Calculated properties

Task: estimate the DFT-PBEsol result for CoPtW2P4 (P-3m1, No. 164).
Answer: lowest zone-center optical phonon frequency (negative if imaginary) 59.90 1/cm, phonon-induced electrical resistivity parallel to the basal plane at 300 K 30.76 μΩ cm, ρc (phonon-limited, 300 K) 66.71 μΩ cm, e-ph coupling constant 0.418 and electron mean free path at 300 K 5.856 nm

Task: estimate the DFT-PBEsol result for AuIn (Pnma, No. 62).
Answer: lowest zone-center optical phonon frequency (negative if imaginary) 41.36 1/cm

Task: estimate the DFT-PBEsol result for Zn5STe4 (R3m, No. 160) (+1.12% shear, axes [11-20] and [0001]).
Answer: lowest zone-center optical phonon frequency (negative if imaginary) 30.30 1/cm

Q: What does DFT-PBEsol give for LuHfN (P-6m2, No. 187) (same cell size and shape as ScHfN)?
A: The lowest zone-center optical phonon frequency (negative if imaginary) is 55.19 1/cm.